At the HSE06 (partly with r²SCAN force constants) + T-matrix level, nickel in an interstitial position (Ni_{i}) in carbon in Fd-3m (neutral) (remark: not checked against measurements; from a small supercell, whose images affect the defect strongly; rough, as an atom is too loosely held to be harmonic) shows a f_res,min from the phonon scattering phase shifts, sharp or broad resonance of 1.7 THz.
According to r²SCAN + T-matrix, a copper substitutional on carbon (Cu_{C}) in 3C-silicon carbide in F-43m (charge +3, Cu relaxed off the site, like an interstitial beside a vacancy) (remark: not checked against measurements; the defect's scattering is probably a little low; a charged defect's resonance can depend on the cell's size) has a f_res,min from the phonon scattering phase shifts, sharp or broad resonance of 3.9 THz.